First-principles data

When TlNpS₂Cl in No. 11 is calculated with r2SCAN+rVV10, the b-axis hole mass mh,b is 1.7 m_e and the hole effective mass along c is 2.8 m_e.
When MnScInS₃ in No. 63 is calculated with r2SCAN, the hole effective mass along c is 0.48 m_e, the a-axis hole mass mh,a is 0.71 m_e and the b-axis hole mass mh,b is 0.74 m_e.
When RhSi3P3 in P1 is calculated with r2SCAN, the effective mass of holes in a direction inclined at 22° to [110] is 0.12 m_e, the mh at 24° to the (001) plane normal is 0.52 m_e and the effective mass of holes in a direction inclined at 17° to [11̄1̄] is 4.1 m_e.
We ran r2SCAN+U on AgNi₂F₆ in No. 136 and found that its hole effective mass in the ab plane is 34 m_e.